DFT results

crystal	space group	system	method	result	experiment
SrTh(CN2)3	R3	-	r2SCAN	electron DOS effective mass 1.5 m_e; effective density of states in the conduction band at 300 K 4.7e+19 cm^-3; CB1–CB2 separation 0.37 eV; valence-band hole effective mass 1.7 m_e; m*_DOS,h 3.1 m_e; Nv at 300 K 1.3e+20 cm^-3	-
VCo2Zn	P4/mmm	-	r2SCAN	atomic volume 11.8 Å3/atom	-
Sr2Cu2In	Immm, orthorhombic	-	r2SCAN	real relative permittivity (n² − k²) at 633 nm -9.9; imaginary permittivity ε″ at 633 nm 8.9	-
CoPd4Pt3	C2/m	-	r2SCAN	DOS at the Fermi level 1.00 per eV per atom	-
RhPu2N2	I4/mmm	-	r2SCAN	heat of formation -1.27 eV atom⁻¹	-
Mn3Co	P4/mmm, tetragonal	-	r2SCAN	magnetic polarization J 1.12 T; Fermi-level spin polarization 25 %	-
Sr3NiSn3	C2/m, monoclinic	119Sn Mössbauer effect	r2SCAN	mean IS (vs. CaSnO3 or SnO2) 1.98 mm/s	-
Rb2ReBr4F2	C2/m, monoclinic	-	r2SCAN+rVV10	magnitude of CQ(Re) 1129 MHz; highest nuclear quadrupole resonance frequency of rhenium 339 MHz; electric field gradient Vzz at Br 30.5 ×10²¹ V/m²; quadrupole asymmetry parameter for bromine 0.03; magnitude of CQ(Br) 228 MHz; highest nuclear quadrupole resonance frequency of bromine 114 MHz	-
Al2O3	R-3	-	r2SCAN	heat of formation -3.23 eV atom⁻¹	Al2O3 (α, R-3c): formation enthalpy = -1675.7 kJ/mol
ScZrPtZn	Pmmm	-	r2SCAN	ρλ product along the least favorable axis 18.7 ×10⁻¹⁶ Ω m²	-
InSn2Bi	P4/mmm, tetragonal	-	r2SCAN+rVV10	stiffness matrix element C11 58.0 GPa; stiffness matrix element C12 41.0 GPa; stiffness matrix element C13 46.9 GPa; stiffness matrix element C33 73.1 GPa; stiffness matrix element C44 6.8 GPa; stiffness matrix element C66 27.5 GPa	-
MgNiIn5	P4/mmm, tetragonal	-	r2SCAN	heat of formation -0.08 eV atom⁻¹	-
Fr2LiCrF6	P-3m1, trigonal	-	r2SCAN+U	heat of formation -3.11 eV atom⁻¹	-
K2Mg2InCl7	I4/mmm	-	r2SCAN+rVV10	average partial charge on potassium by Bader partitioning 0.88 e; average partial charge on magnesium by Bader partitioning 1.74 e; average partial charge on indium by Bader partitioning 0.84 e; average partial charge on chlorine by Bader partitioning -0.87 e	-
Zr5RuCu4	P4/mmm, tetragonal	-	r2SCAN	imaginary part of the dielectric constant due to interband transitions at 0.5 eV 78; imaginary part of the dielectric constant due to interband transitions at 0.75 eV 65; imaginary part of the dielectric constant due to interband transitions at 1 eV 35; imaginary part of the dielectric constant due to interband transitions at 1.25 eV 24; imaginary part of the dielectric constant due to interband transitions at 1.5 eV 21; imaginary part of the dielectric constant due to interband transitions at 2 eV 17	-
YAl2Ge	P4/mmm, tetragonal	-	r2SCAN	atomic volume 19.4 Å3/atom	-